Computed values

| Compound | Symmetry | Method | Remark | Result |
|---|---|---|---|---|
| tetragonal intermetallic Nb2Sn | #139 | TPSS | - | DOS near EF (about ±0.2 eV) 0.505 states/eV per atom; mean Fermi speed 4.388 10⁵ m/s |
| trigonal titanium tantalum selenide (Ti3TaSe8) | #164 | HSE06 hybrid DFT | doubtful: it includes the strain energy of another functional's geometry | E_f -1.19 eV atom⁻¹ |
| Tl3VF7 | Cm | PBE+U | - | calculated lowest unoccupied minus highest occupied band energy on the Brillouin-zone sampling grid (can exceed the band gap, 0 if smaller than 0.1 eV) 1.84 eV |
| rhombohedral SnC12Si | #160 | r2SCAN meta-GGA | - | cell volume per atom 7.6 A^3/atom |